Computed values

In₃BiSr₂O₈ (space group No. 160) by r2SCAN → principal EFG component V_zz at the Bi site -9.57 ×10²¹ V/m², η of the EFG at Bi 0.00, unsigned quadrupole coupling constant (QCC) of Bi 97.6 MHz, highest NQR transition frequency for Bi 16.3 MHz, principal EFG component V_zz at the In site -6.71 ×10²¹ V/m², η of the EFG at In 0.72